First-principles data

r²SCAN gives Sr6RhPt2 (space group #162) a field gradient Vzz (Sr) of -5.16 ×10²¹ V/m², a field gradient's asymmetry (Sr) of 0.99, a quadrupole coupling size (Sr) of 38.1 MHz and a highest NQR line (Sr) of 5.81 MHz.